Crystal, Space group, Theory, Result
Ga1 Ni20 V6 Zn1, No. 11, r2SCAN meta-GGA, volume per atom 11.0 Å³ per atom
F2 Ge1, No. 19, evGW0 from r2SCAN, minimum direct band gap (evGW0) 7.51 eV
C2 O6 Pb1, No. 14, r2SCAN meta-GGA, modulus of rigidity (G) 24 GPa; Young modulus 60 GPa
LiCaAlN2, P21/c, r2SCAN meta-GGA, volume per atom 11.3 Å³ per atom